Calculated properties

* Cr1 O3 V1 (No. 148), double counting: following, kelvin: 600: PBEsol+DMFT at 600 K magnetic ions' share of the states at the poorer edge of that gap 73 %
* Mn1 O3 Tc1 (No. 62): PBEsol+DMFT at 600 K magnetic ions' share of the states at the poorer edge of that gap 70 %